Relaxed structures from a DFT study of an extra Cl atom in amorphous TaC

They can include metastable forms, forms that only their symmetry keeps from distorting, and reference structures, such as a clean host or a free molecule. Many lattices were held, and may come from another functional. Learned potentials proposed many of the starting structures, and made any amorphous part.

A cell of the glass after its guest was taken out (56 C and 56 Ta atoms), relaxed in r2SCAN:
112
Lattice="11.0923 0.0934 0.0204 0.0933 11.0498 0.0269 0.0204 0.0267 11.0192" pbc="T T T"
Ta 5.154 3.533 0.165
C 8.572 0.206 0.642
Ta 10.132 4.328 0.597
Ta 2.045 9.627 0.568
C 6.269 9.558 0.609
C 7.385 3.315 0.807
Ta 0.807 6.853 0.829
C 3.807 8.222 1.106
Ta 8.94 7.101 1.218
Ta 0.801 1.491 1.265
C 5.365 5.409 1.26
Ta 10.281 9.877 1.449
C 2.458 5.636 1.619
Ta 5.881 7.586 1.563
C 2.5 0.145 1.751
Ta 3.623 1.954 1.925
Ta 9.014 1.983 1.87
C 7.944 4.269 1.929
Ta 4.447 10.155 1.941
C 5.432 0.926 2.132
C 0.986 8.617 2.115
Ta 7.205 10.652 2.141
C 10.506 6.004 2.157
C 10.771 3.225 2.478
C 10.741 0.493 2.726
Ta 6.425 2.754 2.709
C 8.935 8.697 2.665
Ta 4.083 4.769 2.826
Ta 2.947 7.516 2.91
C 7.716 7.902 2.932
Ta 1.16 4.75 3.126
Ta 6.874 5.661 3.326
C 9.542 0.588 3.522
C 2.558 2.97 3.548
C 4.95 6.728 3.471
Ta 9.493 4.641 3.57
Ta 1.719 10.152 3.554
Ta 10.907 7.674 3.703
C 4.008 9.566 3.848
C 3.082 1.883 4.299
Ta 10.994 2.1 4.301
C 5.618 4.005 4.333
Ta 6.059 8.403 4.324
C 6.892 10.5 4.298
Ta 4.921 0.571 4.351
C 2.784 5.428 4.465
Ta 8.897 9.806 4.549
C 1.728 8.27 4.616
Ta 8.004 1.442 4.726
C 5.964 2.639 4.891
C 10.839 5.804 4.888
C 0.533 0.07 5.106
C 9.275 3.133 5.29
C 6.833 6.533 5.463
Ta 4.658 5.864 5.572
C 9.992 8.447 5.65
Ta 2.607 3.556 5.717
Ta 1.649 6.461 5.738
Ta 7.345 4.134 5.751
Ta 3.546 9.026 5.831
Ta 8.939 6.704 5.857
Ta 2.304 0.844 6.207
C 0.841 2.494 6.236
Ta 0.723 9.342 6.184
C 4.384 0.063 6.29
C 8.606 11.08 6.354
Ta 10.601 4.329 6.5
Ta 6.559 10.292 6.491
Ta 10.438 0.956 6.848
Ta 5.409 2.058 6.897
C 6.626 6.129 6.864
C 3.442 7.026 6.937
C 4.219 4.026 7.008
Ta 9.377 9.337 7.646
C 9.387 5.695 7.658
C 7.017 3.215 7.824
Ta 5.301 7.732 7.842
Ta 7.947 1.299 7.967
C 7.228 8.882 8.039
C 9.852 2.567 8.123
Ta 2.676 5.24 8.214
C 0.326 8.574 8.199
Ta 4.055 10.761 8.313
C 2.256 1 8.436
Ta 5.734 4.804 8.367
Ta 0.898 2.681 8.503
Ta 2.341 8.018 8.52
C 6.218 0.198 8.562
C 6.127 9.771 8.678
Ta 3.54 2.637 8.815
Ta 7.985 6.937 8.778
C 9.605 11.002 8.841
Ta 8.662 4.046 8.916
Ta 0.905 10.579 8.969
Ta 10.775 6.847 9.152
C 3.965 4.557 9.732
C 5.915 6.863 9.749
C 2.843 9.704 9.685
C 1.724 6.312 9.895
C 9.218 8.426 10.103
Ta 9.883 1.478 10.221
Ta 7.854 10.1 10.176
C 9.148 5.762 10.329
Ta 4.754 8.883 10.29
C 0.399 2.919 10.588
C 8.51 2.994 10.9
Ta 2.085 4.121 10.943
Ta 3.854 6.345 10.914
C 10.345 8.206 10.928
C 3.408 2.337 10.956
Ta 7.084 5.468 11.022
C 0.435 10.958 10.978

A cell of the glass after its guest was taken out (56 C and 56 Ta atoms), relaxed in r2SCAN:
112
Lattice="11.0923 0.0934 0.0204 0.0933 11.0498 0.0269 0.0204 0.0267 11.0192" pbc="T T T"
Ta 7.087 4.988 0.144
C 7.044 2.707 0.392
Ta 2.015 9.704 0.548
C 6.182 9.862 0.549
C 8.588 0.258 0.642
Ta 10.146 4.26 0.645
Ta 0.906 6.87 0.846
C 3.816 8.211 1.079
Ta 10.161 9.756 1.173
Ta 0.711 1.475 1.316
Ta 8.976 6.893 1.304
C 5.486 5.427 1.383
Ta 5.963 7.678 1.443
C 2.538 5.579 1.58
C 2.436 0.203 1.793
Ta 8.879 2.079 1.82
Ta 4.39 10.192 1.949
Ta 3.557 2.019 1.968
C 8.149 4.53 2.009
C 5.403 1.002 2.141
C 0.978 8.653 2.1
C 10.665 5.977 2.165
Ta 7.232 10.709 2.171
Ta 6.348 2.976 2.417
C 10.748 3.232 2.508
C 8.985 8.691 2.631
C 10.573 0.469 2.685
Ta 4.109 4.829 2.863
Ta 3.008 7.559 2.938
C 7.744 7.971 2.953
Ta 1.235 4.723 3.114
Ta 6.889 5.85 3.313
C 9.431 0.653 3.482
C 4.954 6.807 3.471
Ta 1.685 10.152 3.544
C 2.538 2.99 3.63
Ta 9.56 4.687 3.604
Ta 10.932 7.697 3.709
C 3.981 9.592 3.864
Ta 4.928 0.592 4.306
C 3.124 1.926 4.349
Ta 10.936 2.088 4.307
C 5.738 4.116 4.285
Ta 6.068 8.474 4.339
C 6.877 10.567 4.322
C 2.8 5.441 4.488
Ta 8.857 9.848 4.547
C 1.733 8.271 4.634
Ta 7.985 1.518 4.737
C 6.111 2.748 4.7
C 10.86 5.847 4.924
C 0.511 0.083 5.096
C 9.254 3.206 5.275
C 6.83 6.631 5.51
Ta 4.66 5.899 5.585
C 9.998 8.482 5.619
Ta 2.58 3.578 5.744
Ta 7.392 4.253 5.784
Ta 1.648 6.477 5.787
Ta 3.517 9.03 5.838
Ta 8.948 6.762 5.881
Ta 2.297 0.84 6.212
Ta 0.718 9.356 6.205
C 4.394 0.092 6.276
C 0.816 2.475 6.251
C 8.447 0.09 6.358
Ta 10.648 4.359 6.524
Ta 6.526 10.326 6.52
Ta 5.413 2.155 6.755
Ta 10.379 0.941 6.867
C 6.609 6.2 6.902
C 4.211 4.043 7.014
C 3.418 7.021 6.964
C 9.347 5.703 7.625
Ta 9.322 9.334 7.584
C 7.051 3.343 7.737
Ta 5.245 7.637 7.942
Ta 7.805 1.339 8.066
C 9.798 2.546 8.094
C 7.205 8.894 8.138
Ta 2.644 5.208 8.222
C 0.282 8.539 8.233
Ta 4.169 10.784 8.315
C 2.359 1.085 8.426
Ta 5.7 4.86 8.369
Ta 0.913 2.657 8.509
Ta 2.299 8.017 8.545
C 6.016 9.612 8.549
C 5.56 1.358 8.789
C 9.499 10.98 8.85
Ta 3.767 2.606 8.902
Ta 8.693 4.068 8.861
Ta 7.951 6.923 8.879
Ta 0.97 10.616 8.92
Ta 10.802 6.713 9.092
C 2.843 9.724 9.648
C 4.035 4.54 9.763
C 1.759 6.317 9.869
C 5.963 6.85 9.944
Ta 9.909 1.442 10.183
Ta 7.884 10.043 10.18
Ta 4.76 8.974 10.311
C 9.11 5.738 10.378
C 9.207 8.49 10.445
C 0.438 2.879 10.594
C 8.282 2.92 10.685
Ta 5.556 1.257 10.916
C 10.408 8.007 10.936
C 0.431 10.965 10.922
C 3.748 2.357 10.984
Ta 2.233 3.962 10.994
Ta 4.025 6.224 10.961

A cell of the glass after its guest was taken out (56 C and 56 Ta atoms), relaxed in r2SCAN:
112
Lattice="11.0923 0.0934 0.0204 0.0933 11.0498 0.0269 0.0204 0.0267 11.0192" pbc="T T T"
Ta 7.198 5.058 0.081
C 2.998 2.434 0.175
C 8.503 0.141 0.424
C 7.165 2.742 0.387
Ta 2.03 9.616 0.527
Ta 10.09 4.328 0.646
C 6.142 9.512 0.752
Ta 0.872 6.872 0.867
Ta 0.838 1.518 1.13
Ta 8.949 7.111 1.143
C 3.755 8.122 1.077
C 5.43 5.119 1.231
Ta 10.227 9.818 1.294
Ta 5.93 7.412 1.484
C 2.5 5.555 1.573
C 2.487 0.093 1.712
Ta 8.945 2.039 1.796
Ta 4.449 10.089 1.936
C 5.425 0.934 2.114
Ta 3.578 1.849 2.061
C 8.134 4.37 2.051
C 0.975 8.64 2.135
C 10.56 6.053 2.159
Ta 7.178 10.73 2.18
C 10.841 3.227 2.424
Ta 6.438 2.901 2.498
C 10.67 0.496 2.589
C 8.923 8.687 2.72
Ta 4.132 4.773 2.842
C 7.707 7.854 2.845
Ta 3.036 7.518 2.985
Ta 1.224 4.774 3.135
C 9.53 0.634 3.43
Ta 6.98 5.738 3.358
C 5.033 6.72 3.418
Ta 1.739 10.155 3.534
C 2.624 3.023 3.598
Ta 9.593 4.656 3.606
Ta 10.905 7.7 3.711
C 4.037 9.511 3.862
Ta 11.057 2.093 4.227
Ta 4.97 0.519 4.346
C 3.12 1.889 4.324
C 5.709 4.025 4.298
Ta 6.09 8.421 4.339
C 6.948 10.524 4.316
C 2.84 5.497 4.446
C 1.748 8.308 4.622
Ta 8.976 9.858 4.571
Ta 8.026 1.462 4.677
C 6.094 2.656 4.733
C 10.898 5.853 4.903
C 0.543 0.086 5.073
C 9.331 3.081 5.293
C 6.849 6.603 5.49
Ta 4.71 5.876 5.551
Ta 2.608 3.609 5.723
Ta 7.432 4.19 5.729
Ta 1.69 6.519 5.734
C 9.989 8.486 5.723
Ta 3.585 9.068 5.848
Ta 8.966 6.748 5.903
Ta 2.362 0.857 6.196
C 0.846 2.496 6.19
Ta 0.743 9.374 6.19
C 4.454 0.094 6.349
Ta 10.674 4.357 6.433
Ta 6.58 10.276 6.556
C 8.543 11.126 6.565
Ta 10.35 0.959 6.73
Ta 5.429 2.186 6.757
C 6.718 6.144 6.89
C 3.492 7.071 6.906
C 4.271 4.078 6.977
C 9.46 5.651 7.634
C 7.105 3.267 7.694
Ta 9.46 9.349 7.727
Ta 5.341 7.631 7.895
Ta 2.729 5.302 8.146
C 9.72 2.304 8.179
C 0.36 8.612 8.223
C 7.265 8.868 8.155
Ta 7.691 1.263 8.271
C 2.335 1.079 8.371
Ta 0.805 2.629 8.389
Ta 5.777 4.829 8.393
Ta 4.307 10.957 8.449
Ta 2.366 8.031 8.506
Ta 3.549 2.7 8.678
C 6.075 9.619 8.68
Ta 8.737 4.01 8.816
Ta 8.036 6.855 8.807
Ta 1.127 10.621 8.893
C 5.323 1.612 9.063
Ta 10.869 6.762 9.118
C 2.942 9.746 9.642
C 3.962 4.499 9.704
C 1.816 6.366 9.847
C 6.011 6.788 9.894
C 9.415 8.37 9.988
C 8.059 0.401 10.102
Ta 9.98 1.403 10.159
C 9.191 5.744 10.32
Ta 4.729 8.86 10.303
Ta 7.601 9.477 10.317
C 0.285 2.96 10.475
C 8.406 3.057 10.789
Ta 1.975 4.18 10.806
C 0.435 10.904 10.848
Ta 3.973 6.205 10.901
C 10.479 8.139 10.889
Ta 5.108 3.164 10.963

A cell of the glass after its guest was taken out (56 C and 56 Ta atoms), relaxed in r2SCAN:
112
Lattice="11.0923 0.0934 0.0204 0.0933 11.0498 0.0269 0.0204 0.0267 11.0192" pbc="T T T"
Ta 7.144 5.04 0.111
C 8.503 0.182 0.424
C 7.112 2.713 0.354
Ta 2.038 9.683 0.543
Ta 10.121 4.259 0.62
C 6.074 9.909 0.671
Ta 0.961 6.861 0.766
Ta 9.073 7.057 0.919
C 3.883 8.189 1.13
Ta 10.252 9.874 1.071
Ta 0.714 1.479 1.274
C 5.605 5.527 1.438
C 2.603 5.602 1.56
Ta 6.245 7.85 1.609
C 2.426 0.219 1.771
Ta 8.866 2.057 1.791
Ta 3.574 2.013 1.926
C 10.655 5.999 2.021
Ta 4.371 10.191 1.975
C 8.135 4.391 2.054
C 0.954 8.644 2.063
C 5.392 1.016 2.164
Ta 7.234 10.736 2.32
Ta 6.368 2.947 2.392
C 10.808 3.212 2.483
C 10.525 0.448 2.587
Ta 4.159 4.856 2.868
C 8.332 7.425 2.898
Ta 3.011 7.541 2.966
Ta 1.297 4.735 3.055
C 7.696 8.653 3.202
C 9.315 0.487 3.342
Ta 6.933 5.763 3.334
C 5.01 6.838 3.478
Ta 1.68 10.14 3.523
C 2.675 3.067 3.596
Ta 9.608 4.659 3.551
Ta 10.921 7.627 3.584
C 3.934 9.609 3.892
Ta 4.88 0.569 4.332
C 3.146 1.966 4.345
Ta 10.876 2.017 4.252
C 5.756 4.08 4.284
C 2.835 5.522 4.442
Ta 5.906 8.516 4.471
C 6.833 10.7 4.463
C 1.705 8.288 4.602
C 6.153 2.749 4.689
Ta 8.797 9.876 4.652
Ta 7.97 1.528 4.753
C 10.879 5.825 4.861
C 0.509 0.08 5.054
C 9.271 3.165 5.259
C 6.8 6.652 5.511
Ta 4.678 5.903 5.612
C 9.989 8.494 5.646
Ta 2.561 3.627 5.69
Ta 7.471 4.258 5.8
Ta 1.637 6.511 5.752
Ta 8.946 6.78 5.776
Ta 3.514 9.063 5.868
Ta 2.307 0.862 6.184
C 0.824 2.499 6.188
Ta 0.723 9.373 6.178
C 4.391 0.122 6.318
Ta 10.664 4.38 6.437
Ta 6.534 10.334 6.613
C 8.559 11.12 6.581
Ta 5.422 2.219 6.742
Ta 10.388 0.942 6.807
C 6.616 6.19 6.899
C 3.427 7.037 6.948
C 4.211 4.032 6.994
C 9.303 5.619 7.491
C 7.062 3.312 7.724
Ta 9.449 9.317 7.698
Ta 5.27 7.654 7.922
C 9.769 2.381 8.166
Ta 2.674 5.238 8.169
C 0.348 8.606 8.196
C 7.235 8.867 8.154
Ta 7.718 1.311 8.254
C 2.391 1.154 8.376
Ta 0.911 2.685 8.442
Ta 5.725 4.853 8.379
Ta 4.185 10.838 8.366
Ta 2.313 7.986 8.551
C 6.045 9.582 8.671
C 5.503 1.415 8.789
Ta 8.721 4.03 8.817
Ta 7.99 6.862 8.767
Ta 3.763 2.658 8.899
Ta 1.117 10.64 8.868
Ta 10.817 6.7 9.064
C 2.875 9.716 9.639
C 4.056 4.596 9.751
C 1.762 6.245 9.825
C 6.066 6.817 9.877
C 9.471 8.427 9.971
C 7.965 0.446 10.136
Ta 9.979 1.468 10.144
C 9.162 5.705 10.273
Ta 4.729 8.939 10.341
Ta 7.611 9.444 10.327
C 0.466 2.885 10.561
C 8.404 3.057 10.776
C 10.6 8.142 10.764
C 0.43 10.94 10.833
Ta 5.69 1.185 10.879
Ta 2.265 4.032 10.949
C 3.79 2.391 10.988
Ta 4.222 6.236 11.03

A cell of the glass with one added Cl atom (56 C, 1 Cl and 56 Ta atoms), relaxed in r2SCAN:
113
Lattice="11.2233 -0.0513 -0.0005 -0.0478 10.938 -0.0806 0.0015 -0.0796 11.1271" pbc="T T T"
Ta 1.58 2.846 0.118
C 8.904 9.055 0.135
C 1.848 9.259 0.099
C 8.446 2.012 0.245
C 5.727 0.208 0.388
C 0.315 1.249 0.403
Ta 0.751 5.743 0.457
C 4.931 8.416 0.452
Ta 7.114 3.935 0.632
C 10.957 10.857 0.627
Ta 11 8.672 0.723
Ta 4.384 1.955 0.803
C 8.121 8.105 0.874
Ta 3.787 4.912 1.034
Ta 6.334 6.831 1.176
C 11.126 3.684 1.252
Ta 2.955 7.811 1.453
Ta 1.913 0.032 1.579
Ta 7.144 1.165 1.625
C 7.854 5.369 1.907
C 2.853 2.914 1.951
C 5.9 2.957 2.002
Ta 10.291 1.532 2.124
Ta 5.047 9.918 2.113
C 2.085 5.87 2.268
Ta 8.487 9.742 2.378
Ta 9.64 4.416 2.512
C 4.873 6.264 2.591
C 3.259 1.688 2.685
Ta 1.376 3.97 2.836
Ta 8.808 7.069 2.823
C 10.417 8.647 2.775
C 3.006 9.621 2.844
Ta 0.462 7.013 3.335
C 6.629 0.059 3.368
Ta 6.334 4.63 3.405
C 0.604 0.827 3.453
C 9.464 2.72 3.698
Ta 5.218 1.967 3.773
Ta 3.409 5.855 4.02
Ta 6.02 7.415 4.13
C 10.056 5.77 4.218
C 8.098 8.416 4.227
Ta 2.518 0.295 4.254
C 4.415 4.045 4.426
Ta 10.732 10.077 4.422
Ta 8.138 1.151 4.51
C 6.962 2.944 4.617
C 1.507 3.64 4.847
Ta 3.057 8.612 4.758
Ta 10.998 2.168 5.034
C 1.774 6.881 5.102
Ta 5.845 10.243 5.12
Ta 8.666 4.144 5.161
C 7.142 5.808 5.447
C 7.367 8.686 5.402
C 4.437 3.161 5.509
C 1.294 9.85 5.492
C 4.56 7.138 5.581
C 9.749 0.545 5.826
Ta 9.1 7.085 5.836
Ta 0.461 5.247 5.904
C 4 10.513 6.011
C 1.69 3.105 6.092
Ta 5.247 5.109 6.158
C 7.131 0.596 6.496
Ta 0.633 8.051 6.544
Ta 3.366 1.737 6.588
Ta 6.297 2.458 6.621
C 9.986 8.867 6.563
C 10.216 3.511 6.702
C 9.76 4.894 6.978
Ta 6.381 7.61 7.026
Ta 3.168 6.925 7.15
Ta 8.184 9.911 7.057
Ta 11.044 10.749 7.279
Ta 2.6 9.905 7.448
Ta 8.945 1.856 7.479
Ta 7.693 4.992 7.694
C 1.314 6.213 7.831
C 1.771 0.867 7.94
Ta 0.699 2.691 8.008
C 8.276 7.036 8.022
Ta 5.469 10.743 7.998
C 4.925 1.922 8.095
C 4.281 5.379 8.137
C 5.721 5.847 8.256
C 0.628 9.21 8.43
C 7.411 3.077 8.525
C 7.731 8.239 8.601
C 3.757 8.424 8.591
Ta 10.784 5.624 8.749
C 10.416 1.316 9.004
Ta 9.891 8.358 8.957
C 7.458 10.718 8.968
Ta 2.516 4.768 9.219
Ta 5.36 3.895 9.261
Ta 3.333 1.486 9.364
Ta 1.656 7.763 9.556
C 0.562 4.131 9.769
Ta 1 10.814 9.83
Ta 6.809 1.573 9.885
Ta 4.616 6.868 9.899
Cl 8.673 5.068 10.113
C 5.043 0.434 10.245
C 10.938 7.037 10.344
Ta 3.775 9.684 10.336
Ta 9.23 0.079 10.383
Ta 10.096 2.93 10.524
C 3.585 3.357 10.483
Ta 6.849 9.283 10.645
C 2.743 6.223 10.791
C 5.715 5.272 10.957

A cell of the glass after its guest was taken out (56 C and 56 Ta atoms), relaxed in r2SCAN:
112
Lattice="11.2233 -0.0513 -0.0005 -0.0478 10.938 -0.0806 0.0015 -0.0796 11.1271" pbc="T T T"
Ta 1.619 2.864 0.115
C 8.901 9.069 0.145
C 1.836 9.266 0.102
C 8.443 2.008 0.209
C 5.739 0.221 0.39
C 0.266 1.311 0.366
C 4.922 8.425 0.449
Ta 7.201 3.955 0.541
Ta 0.72 5.731 0.453
C 11.014 -0.054 0.688
Ta 11.007 8.683 0.733
Ta 4.412 1.986 0.796
C 8.102 8.136 0.883
Ta 3.787 4.931 1.036
Ta 6.344 6.828 1.155
C 11.159 3.668 1.273
Ta 2.947 7.819 1.466
Ta 1.902 0.07 1.566
Ta 7.159 1.181 1.611
C 7.874 5.395 1.837
C 2.887 2.933 1.946
C 5.991 2.997 1.948
Ta 10.303 1.508 2.139
Ta 5.048 9.929 2.105
C 2.084 5.868 2.265
Ta 8.497 9.757 2.389
Ta 9.644 4.418 2.465
C 4.873 6.266 2.57
C 3.295 1.703 2.676
Ta 1.391 3.964 2.838
Ta 8.811 7.077 2.819
C 10.421 8.648 2.783
C 2.999 9.634 2.828
Ta 0.469 7.008 3.332
C 6.658 0.043 3.352
C 0.631 0.84 3.442
Ta 6.352 4.645 3.378
C 9.46 2.717 3.675
Ta 5.265 1.964 3.753
Ta 3.414 5.851 4.017
Ta 6.008 7.403 4.133
Ta 2.55 0.31 4.244
C 10.053 5.772 4.209
C 8.086 8.389 4.23
C 4.448 4.033 4.397
Ta 10.759 10.111 4.401
Ta 8.154 1.136 4.506
C 6.983 2.948 4.602
Ta 3.045 8.617 4.753
C 1.52 3.64 4.852
Ta 10.988 2.19 5.043
Ta 8.674 4.136 5.145
C 1.77 6.876 5.111
Ta 5.845 10.242 5.112
C 7.362 8.662 5.404
C 4.477 3.142 5.486
C 7.13 5.798 5.478
C 1.289 9.863 5.503
C 4.553 7.148 5.604
C 9.762 0.538 5.822
Ta 0.452 5.249 5.903
Ta 9.097 7.046 5.851
C 4.006 10.508 6.02
C 1.702 3.097 6.093
Ta 5.219 5.096 6.151
C 7.141 0.586 6.491
Ta 3.398 1.736 6.598
Ta 6.325 2.463 6.621
Ta 0.613 8.05 6.554
C 9.963 8.824 6.59
C 10.213 3.525 6.705
C 9.733 4.904 6.971
Ta 6.393 7.567 7.024
Ta 3.117 6.911 7.141
Ta 8.176 9.884 7.064
Ta 11.031 10.736 7.275
Ta 2.591 9.904 7.444
Ta 8.943 1.839 7.486
Ta 7.671 4.966 7.685
C 1.778 0.868 7.925
C 1.238 6.189 7.853
Ta 0.714 2.687 8.001
Ta 5.483 10.747 7.988
C 4.965 1.93 8.113
C 4.247 5.375 8.124
C 5.684 5.85 8.236
C 8.274 6.947 8.22
C 0.592 9.209 8.445
C 3.691 8.4 8.598
C 7.486 3.186 8.708
C 7.689 8.186 8.656
Ta 10.687 5.613 8.786
C 10.422 1.289 8.979
Ta 9.854 8.354 9.022
C 7.471 10.728 8.954
Ta 2.485 4.77 9.213
Ta 5.379 3.935 9.266
Ta 3.346 1.484 9.368
Ta 1.609 7.754 9.561
C 0.537 4.116 9.777
Ta 0.983 10.839 9.82
Ta 6.783 1.552 9.883
Ta 4.594 6.872 9.888
C 5.033 0.405 10.254
Ta 3.746 9.669 10.324
Ta 9.23 0.081 10.397
C 10.865 7.008 10.388
Ta 10.119 2.883 10.533
C 3.599 3.379 10.473
Ta 6.848 9.28 10.625
C 2.718 6.228 10.793
C 5.755 5.304 10.919

A cell of the glass after its guest was taken out (56 C and 56 Ta atoms), relaxed in r2SCAN:
112
Lattice="11.2233 -0.0513 -0.0005 -0.0478 10.938 -0.0806 0.0015 -0.0796 11.1271" pbc="T T T"
Ta 1.539 2.779 0.132
C 1.769 9.212 0.124
C 8.529 1.964 0.197
C 8.837 9.034 0.15
C 5.791 0.339 0.428
C 0.434 1.121 0.404
Ta 7.269 4.043 0.362
C 4.868 8.486 0.445
Ta 0.733 5.71 0.457
C 10.911 10.83 0.582
Ta 4.394 1.958 0.815
Ta 10.915 8.647 0.777
C 8.02 8.139 0.889
Ta 3.746 4.92 1.006
Ta 6.286 6.888 1.136
C 11.101 3.656 1.215
Ta 2.944 7.814 1.459
Ta 7.195 1.282 1.617
Ta 1.834 10.911 1.578
C 7.849 5.429 1.821
C 2.822 2.935 1.947
C 5.928 3.01 1.903
Ta 10.304 1.583 2.035
Ta 5.01 9.967 2.172
C 2.065 5.873 2.269
Ta 9.635 4.459 2.437
Ta 8.378 9.707 2.445
C 4.848 6.209 2.574
C 3.254 1.761 2.722
Ta 1.344 3.98 2.842
C 10.283 8.547 2.841
C 2.974 9.611 2.861
Ta 8.625 7.002 3.115
Ta 6.311 4.657 3.234
C 6.633 0.136 3.328
Ta 0.394 6.985 3.323
C 0.587 0.821 3.375
C 9.418 2.764 3.61
Ta 5.244 2.016 3.777
Ta 5.87 7.574 4.05
Ta 3.395 5.816 4.051
C 10.087 5.729 4.232
Ta 2.503 0.38 4.286
Ta 10.756 10.131 4.328
C 7.97 8.523 4.372
Ta 8.166 1.182 4.479
C 4.473 4.094 4.523
C 6.935 3.02 4.593
C 7.275 5.902 4.834
Ta 3.063 8.655 4.765
C 1.532 3.669 4.886
Ta 10.993 2.16 4.966
C 1.748 6.871 5.091
Ta 5.781 10.464 5.117
Ta 8.612 4.105 5.153
C 7.074 8.762 5.428
C 1.253 9.843 5.492
C 4.547 3.224 5.602
C 4.54 7.067 5.553
C 9.793 0.491 5.74
C 1.84 2.623 5.75
Ta 0.337 5.236 5.914
C 3.912 10.517 5.965
Ta 5.625 5.204 6.076
Ta 9.049 6.907 6.066
C 7.209 0.596 6.489
Ta 3.512 1.678 6.633
Ta 6.358 2.466 6.649
Ta 0.596 8.011 6.551
C 9.94 8.764 6.592
C 10.319 3.45 6.653
C 9.653 4.737 7.015
Ta 8.139 9.809 7.036
Ta 3.082 6.815 7.052
Ta 5.891 7.933 7.149
Ta 11.025 10.662 7.228
Ta 9.033 1.758 7.353
Ta 2.597 9.836 7.444
C 1.181 6.137 7.807
C 1.804 0.79 7.93
Ta 0.729 2.598 7.978
C 4.32 5.399 8.039
C 7.834 7.874 8.136
Ta 5.472 10.69 8.074
C 5.079 1.962 8.207
Ta 7.804 4.639 8.218
C 5.796 5.87 8.182
C 8.525 6.676 8.252
C 4.23 8.609 8.411
C 0.584 9.159 8.439
Ta 10.553 5.57 8.833
C 10.458 1.245 8.941
Ta 9.888 8.299 8.954
C 7.406 10.601 9.003
Ta 2.45 4.796 9.16
Ta 5.214 3.969 9.341
Ta 3.365 1.497 9.367
Ta 1.558 7.672 9.549
Ta 6.794 1.647 9.745
C 0.589 4.024 9.731
Ta 4.549 6.895 9.845
Ta 1.014 10.771 9.797
C 8.783 4.511 10.001
Ta 9.194 0.028 10.271
C 5.054 0.37 10.306
Ta 3.669 9.627 10.287
Ta 10.012 2.98 10.353
C 10.87 7.009 10.419
C 3.534 3.346 10.475
C 2.686 6.204 10.779
Ta 6.731 9.445 10.843
C 5.664 5.346 10.936

A cell of the glass after its guest was taken out (56 C and 56 Ta atoms), relaxed in r2SCAN:
112
Lattice="11.2233 -0.0513 -0.0005 -0.0478 10.938 -0.0806 0.0015 -0.0796 11.1271" pbc="T T T"
Ta 1.509 2.793 0.057
C 1.743 9.227 0.136
C 8.529 2.018 0.21
C 8.797 9.254 0.34
C 0.51 1.097 0.419
Ta 7.184 3.954 0.389
C 4.876 8.473 0.421
C 5.785 0.313 0.471
Ta 0.716 5.65 0.478
C 10.923 10.844 0.559
Ta 4.407 1.981 0.783
Ta 10.861 8.67 0.765
Ta 3.73 4.904 0.97
C 8.176 8.091 0.952
Ta 6.2 6.876 1.133
C 11.086 3.591 1.162
Ta 3 7.789 1.459
Ta 7.215 1.274 1.633
Ta 1.867 10.912 1.579
C 7.862 5.456 1.69
C 2.826 2.912 1.896
C 5.957 2.981 1.905
Ta 10.343 1.628 2.016
C 2.05 5.874 2.244
Ta 5.06 9.944 2.179
Ta 9.656 4.473 2.373
Ta 8.368 9.769 2.518
C 4.796 6.2 2.553
C 3.295 1.736 2.668
Ta 1.33 3.958 2.798
C 10.336 8.622 2.86
C 3.028 9.621 2.853
Ta 8.613 7.028 2.991
Ta 6.288 4.665 3.216
Ta 0.401 7.014 3.303
C 6.638 0.182 3.365
C 0.66 0.955 3.409
C 9.435 2.81 3.594
Ta 5.271 2.023 3.778
Ta 3.337 5.786 4.025
Ta 5.874 7.532 4.042
C 10.099 5.801 4.157
Ta 2.555 0.362 4.263
C 7.941 8.539 4.288
Ta 10.749 10.167 4.382
Ta 8.217 1.23 4.503
C 4.544 4.097 4.46
C 6.977 3.033 4.598
C 7.269 5.931 4.728
Ta 3.073 8.634 4.739
C 1.583 3.791 4.843
Ta 11.048 2.289 4.918
Ta 8.615 4.237 5.113
C 1.753 6.929 5.07
Ta 5.907 10.382 5.128
C 4.556 7.056 5.544
C 7.206 8.666 5.481
C 1.345 9.879 5.465
C 4.57 3.249 5.591
C 9.869 0.716 5.761
Ta 0.405 5.329 5.913
Ta 9.014 7.128 5.883
C 1.769 3.083 6.015
Ta 5.618 5.186 6.022
C 4.055 10.538 5.981
C 10.006 8.981 6.271
C 7.305 0.572 6.538
Ta 3.486 1.765 6.59
Ta 0.613 8.131 6.552
Ta 6.424 2.485 6.672
C 10.22 3.674 6.684
C 9.666 5.09 6.929
Ta 3.137 6.888 7.064
Ta 6.056 7.82 7.142
Ta 8.213 9.79 7.133
Ta 11.092 10.783 7.176
Ta 9.077 1.92 7.444
Ta 2.681 9.912 7.41
C 1.265 6.252 7.811
C 1.829 0.871 7.889
Ta 0.755 2.694 7.928
C 8.046 7.465 7.887
Ta 5.498 10.608 8.044
C 5.072 1.924 8.149
Ta 7.832 5.033 8.084
C 4.29 5.366 8.054
C 5.723 5.843 8.2
C 4.253 8.566 8.368
C 0.58 9.227 8.39
C 7.582 3.135 8.81
Ta 10.723 5.626 8.764
C 10.452 1.297 8.985
C 8.415 6.901 9.082
C 7.47 10.417 9.058
Ta 5.345 3.897 9.246
Ta 2.486 4.79 9.177
Ta 3.417 1.449 9.33
Ta 1.458 7.74 9.555
C 0.558 4.101 9.703
Ta 0.998 10.814 9.742
Ta 6.816 1.464 9.848
Ta 4.536 6.877 9.842
C 5.043 0.265 10.334
Ta 9.855 3.251 10.306
Ta 3.653 9.589 10.262
Ta 9.23 0.109 10.352
C 3.562 3.325 10.423
C 10.89 7.015 10.415
C 2.675 6.23 10.759
C 5.635 5.319 10.908
Ta 8.954 6.273 10.926
Ta 6.751 9.432 10.895
